According to DFT-HSE06, orthorhombic SrCaPb (space group Pnma) has a calculated band gap of 0.65 eV.

According to HLE16, orthorhombic AgGa<sub>3</sub>AsPSe<sub>2</sub> (space group Pmm2) (m/n superlattice, m = 1, n = 1) has a calculated band gap of 1.02 eV.

At the DFT-PBEsol level, orthorhombic InGa<sub>2</sub>AsPSb (space group Pmn2<sub>1</sub>) (m/n superlattice, m = 2, n = 2) shows a calculated band gap of 0.00 eV.

According to DFT-r2SCAN, GeSe2 (space group I-42d) has a calculated band gap of 1.97 eV. Experimentally, GeSe2 (amorphous) has an optical gap of 2.24 eV (298 K, approximate).